Calculated properties

rev-vdW-DF2 predicts that Mo(321) with adsorbed SiO has an adsorption-induced change in zero-point energy of 0.04 eV, a net atoms-in-molecules (AIM) charge of the adsorbate of -0.89 e, a work function change upon adsorption at one adsorbate per 1.11 nm² of 0.13 eV and a highest adsorbate normal-mode frequency (harmonic approximation) of 643 cm⁻¹.
rev-vdW-DF2 predicts that Al(2,4-pentanedionato)(CH3)2 adsorbed on the (0001) face of Ru (acac: acetylacetonate) (remark: a pose with a barely broken bond is lower; some starts fell apart, so it may be short-lived) has an adsorption-induced change in zero-point energy of -0.05 eV, a net atoms-in-molecules (AIM) charge of the adsorbate of -0.71 e, a work function change upon adsorption at one adsorbate per 1.59 nm² of -0.61 eV and a highest adsorbate normal-mode frequency (harmonic approximation) of 3033 cm⁻¹.
rev-vdW-DF2 gives SiHBr3 adsorbed on Si-terminated hexagonal MoSi2(10-11) an adsorption-induced change in zero-point energy of 0.02 eV, a net atoms-in-molecules (AIM) charge of the adsorbate of -0.02 e, a work function change upon adsorption at one adsorbate per 1.07 nm² of -0.36 eV and a highest adsorbate normal-mode frequency (harmonic approximation) of 2210 cm⁻¹.
rev-vdW-DF2 gives Rh(acac)(cod) adsorbed on Rh(211) (acac: acetylacetonate, cod: 1,5-cyclooctadiene) an adsorption-induced change in zero-point energy of -0.1 eV, a net atoms-in-molecules (AIM) charge of the adsorbate of -0.26 e, a work function change upon adsorption at one adsorbate per 1.78 nm² of -1.00 eV and a highest adsorbate normal-mode frequency (harmonic approximation) of 3031 cm⁻¹.